DFT results

[DFT-r2SCAN] Rh2O3(II), (0 1 0) surface, O termination above 2 O: mean in-plane tensile surface stress = 1.8 N/m
[DFT-HSE06] Ga4CdSb4Se (R3m), Li substitutional on Cd (LiCd): trap level E_t − E_v (0/1-) = 0.03 eV, trap depth E_c − E_t (0/1-) = 0.77 eV
[r2SCAN+rVV10] CeTl2P2S7 (P2_1/c), (0 0 1) surface, TlS termination above P, from the bulk band edges: conduction band minimum below the vacuum level = 3.95 eV
[DD-RSH-CAM] V2O3(SeO4)2 (C2/c), O vacancy, site 8f at 0.15 0.12 0.91: trap level E_t − E_v (2+/0) = 3.00 eV, trap depth E_c − E_t (2+/0) = 2.45 eV
[DFT-r2SCAN] ZnZr2N (Cmcm), (0 1 0) surface, Zn termination above Zr: E_surf = 1.66 J/m2
[PBE0] monoclinic ZrO2 (P2_1/c), Mg substitutional on Zr complexed with a Sr substitutional on Zr (MgZr–SrZr) (remark: the host may rearrange around Mg_Zr–Sr_Zr(0); the host may rearrange around Mg_Zr–Sr_Zr(-2)): trap level E_t − E_v (0/2-) = 1.51 eV
[DFT-HSE06] C12H12HoNaO12 (C222_1), (0 0 1) surface, O termination above O and O, from the bulk band edges (remark: 4f levels left out): ionization energy = 7.63 eV
[DFT-r2SCAN] alpha-Sr3P2O8 (R-3m), (0001) surface, Sr termination above 3 O: outward relaxation of surface Sr atoms relative to the slab center = -0.15 angstrom